DFT results

| formula | system | theory | remark | result |
|---|---|---|---|---|
| Σ3 (111)[1-10] symmetric tilt CSL boundary in CsCl-type RuAl with Al substituted by Mn | one solute per 0.62 nm² of boundary area | r2SCAN meta-GGA | not checked against measurements | ΔE_seg for the lowest-energy segregation site, bulk RuAl substitutional reference (negative = attractive) 0.01 eV |
| Cl replacing Al at the coincidence heterointerface of RuAl(110) and the N-terminated (111) face of TiN | most compressed Al site substituted (one solute per 1.64 nm²), 13:21 commensurate cells, misorientation 11.3°, TiN strains 1.7% and -1.2% | r2SCAN meta-GGA | not checked against measurements; an idealized interface, with no sites tried inside the TiN | energy change on moving the solute from a substitutional site in bulk RuAl to the segregation site -1.17 eV |